Simulation summary

## tetragonal Sr2Mg4InGe3 in No. 115, neutral Ge monovacancy (4-fold site), 30-atom cell, chemical potentials of the pure elements
DFT-r2SCAN results
E_form: 1.27 eV

## VFe2Pt3, (110) film, approximately 8 Å in thickness, {110}-oriented in the parent tetragonal frame, cobalt in place of the outermost iron
DFT-PBEsol results
remark: doubtful
mean NN distance: 2.563 Å
geometric thickness (center to center of the outermost atoms): 5.673 Å
first-neighbor distance from a substitutional site to the film's host atoms: 2.511 Å

## hexagonal CaLaRh4In2 in No. 187, (11-20)-oriented surface, 6.8 Å thick film
PET-OMAD-S (machine-learned potential) results
surface energy: 1.10 J/m^2

## tetragonal Co3CuAl4 in No. 123
BEEF-vdW results
remark: doubtful: it includes the strain energy of another functional's geometry
E_form: -0.50 eV/atom

## AuAgF6 in P312, neutral Ag interstitial, 24-atom cell, from the pure elements
DFT-PBEsol results
E_form: -0.32 eV

## orthorhombic TaNb2W4Mo in No. 47
DFT-r2SCAN results
near-Fermi-level density of states (DOS, window half-width ≈ 0.4 eV): 0.510 states/eV per atom

## Tl2MnCl2Br4 in I4/mmm, neutral Cl interstitial, 36-atom cell
r2SCAN+rVV10 results
remark: doubtful
cell spin magnetic moment: 13 μ_B

## orthorhombic lithium orthoniobate (Li3NbO4) in No. 31, (010)-oriented surface, 11.2 Å thick film
mBEEF results
remark: doubtful: it includes the strain energy of another functional's geometry
surface energy: 0.48 J/m^2

## trigonal HfTi2MoN4 in No. 164, (11-20)-oriented surface, 7.3 Å thick film
optB88-vdW results
near-Fermi-level density of states (DOS, window half-width ≈ 0.2 eV): 0.497 states/eV per atom

## A15 trimolybdenum silicide in No. 223, Ga substitutional on Mo, on 1 of 24 sublattice sites
DFT-r2SCAN results
substitution energy: 1.70 eV

## hexagonal Ti2NiAl3 in No. 194
DFT-r2SCAN results
near-Fermi-level density of states (DOS, window half-width ≈ 0.4 eV): 0.547 states/eV per atom
near-E_F spin polarization: -22.78 %
highest spin moment of any atom: 1.024 μ_B

## Cd3ZnS3Te in P1, In substituting for Cd (site 2 of 6), 1 in 12
DFT-r2SCAN results
cell parameter a: 4.198 Å
lattice constant b: 9.378 Å
lattice constant c: 11.14 Å
mean distance between the dopant and its 4 nearest neighbours: 2.726 Å
change in average atomic volume: 1.079 %